DFT results

r²SCAN+U predicts that the (100) surface plane of HfFeSbO6 (P42nm) (3 O termination above FeHfSb, from the bulk band edges) has an electron affinity of 5.82 eV.
DFT-r2SCAN predicts that the (010) surface of Ag2Cu2TeO6 (C2/m) (ending in AgCuO2 over TeO2, from the bulk band edges) has an electron affinity of 4.53 eV.